{"formula": "orthorhombic Rb₂PdP₂", "sg": "Cmcm, #63", "case": "at a temperature of 300 K", "xc": "r2SCAN+rVV10", "lattice thermal conductivity (a) [W/(m K)]": 0.94, "lattice thermal conductivity (b) [W/(m K)]": 0.82, "lattice thermal conductivity (c) [W/(m K)]": 1.7}
{"formula": "CaHfSi2O7", "sg": "C2", "case": "at 600 K", "xc": "r2SCAN meta-GGA", "lattice thermal conductivity within one 100 nm grain (a) [W/(m K)]": 1.8, "lattice thermal conductivity within one 100 nm grain (b) [W/(m K)]": 1.4, "lattice thermal conductivity within one 100 nm grain (c) [W/(m K)]": 1.9}
{"formula": "monoclinic Sr₆Y₂Al₄O₁₅", "sg": "C2, #5", "xc": "r2SCAN meta-GGA", "mean on site force constant (Sr) [N/m]": 108, "mean on site force constant (Y) [N/m]": 278, "mean on site force constant (Al) [N/m]": 464, "mean on site force constant (O) [N/m]": 203}
{"formula": "monoclinic ZrTi₂O₆", "sg": "Cm, #8", "case": "electrons", "xc": "HSE06 + spin-orbit coupling", "Seebeck coefficient at 300 K (doping 1e+18 per cm³) [μV/K]": -636, "Seebeck coefficient at 300 K (doping 1e+19 per cm³) [μV/K]": -438, "Seebeck coefficient at 300 K (doping 1e+20 per cm³) [μV/K]": -245, "Seebeck coefficient at 300 K (doping 1e+21 per cm³) [μV/K]": -86}